Calculated properties

monoclinic HfO2, temperature: 300 / PET-OMAD / BTE-calculated κ_latt in the direction of easiest heat flow at 300 K (ML interatomic potential): 12.37 W/m·K / lattice thermal conductivity along the least conductive direction at 300 K (BTE, machine-learned potential): 9.27 W/m·K / lattice thermal conductivity anisotropy ratio κ_max/κ_min at 300 K (BTE, machine-learned potential): 1.33 / mean phonon thermal conductivity κph at 300 K for isotopically pure material (Boltzmann transport, machine-learned force field): 11.22 W/m·K / mean relative phonon linewidth at 300 K (BTE, machine-learning potential): 1.5 % / Λ50 at 300 K (phonon BTE, MLIP): 27.5 nm
Cu3NbS4 (I-42m), temperature: 300 / PET-OMAD / BTE-calculated κ_latt in the direction of easiest heat flow at 300 K (ML interatomic potential): 2.27 W/m·K / lattice thermal conductivity along the least conductive direction at 300 K (BTE, machine-learned potential): 2.08 W/m·K / lattice thermal conductivity anisotropy ratio κ_max/κ_min at 300 K (BTE, machine-learned potential): 1.09 / mean phonon thermal conductivity κph at 300 K for isotopically pure material (Boltzmann transport, machine-learned force field): 2.16 W/m·K / mean relative phonon linewidth at 300 K (BTE, machine-learning potential): 2.7 % / Λ50 at 300 K (phonon BTE, MLIP): 38.5 nm
KSbZn (P6_3/mmc), temperature: 300 / PET-MAD / BTE-calculated κ_latt in the direction of easiest heat flow at 300 K (ML interatomic potential): 4.75 W/m·K / lattice thermal conductivity along the least conductive direction at 300 K (BTE, machine-learned potential): 1.20 W/m·K / lattice thermal conductivity anisotropy ratio κ_max/κ_min at 300 K (BTE, machine-learned potential): 3.96 / mean phonon thermal conductivity κph at 300 K for isotopically pure material (Boltzmann transport, machine-learned force field): 3.64 W/m·K / mean relative phonon linewidth at 300 K (BTE, machine-learning potential): 1.7 % / Λ50 at 300 K (phonon BTE, MLIP): 23.8 nm